First-principles data

rev-vdW-DF2 gives the reaction MoCl4* → MoCl3* + Cl* on Mo(110) precovered with 14.3 Zn per nm² (1.12 nm² cell) (remark: this method missed its lab check on clean surfaces' barriers) an activation barrier relative to the adsorbed reactant of 0.57 eV, a saddle-point energy with respect to the gaseous reactant of -1.53 eV and a transition-state energy relative to that on the clean surface, both referenced to the gas phase of 4.04 eV.
RPBE//rev-vdW-DF2 gives the reaction cyclo[C(CHC)CH(O)CHCCHCH]* → cyclo[C(CHC)CH(O)CHCCCH]* + H* on Ru(10-11) an activation barrier relative to the adsorbed reactant of 0.75 eV.